Formula, Symmetry, Method, Formation energy from the elements [eV per atom]
Au3NbZr4, P4/mmm, r2SCAN, -0.39
Ni5Sr2Ge4, C2/m, r2SCAN, -0.48
Rb2KGaAs2, Ibam, r2SCAN+rVV10, -0.59
Mg2CoRuGe2, Ibam, r2SCAN, -0.29
Mo2SbSe2, P21/m, r2SCAN, -0.42
SnKCl2F, P21/m, r2SCAN+rVV10, -2.04
AgPd4Mn3, Pmmm, r2SCAN, -0.44
LaYBi, I4/mmm, r2SCAN+rVV10, -0.84